Calculated properties

With PBEsol, we obtain for 6H-SiC in P63mc (started as P63mc (form 2)) a relative energy E_rel vs. the P63mc (form 1) polymorph of -0.30 meV atom⁻¹.